First-principles data

| Crystal | Symmetry | Theory | Remark | Theoretical direct band gap [eV] |
|---|---|---|---|---|
| tetragonal BaSmMn2O5 | P4/nmm | HSE06 | 4f levels left out | 2.45 |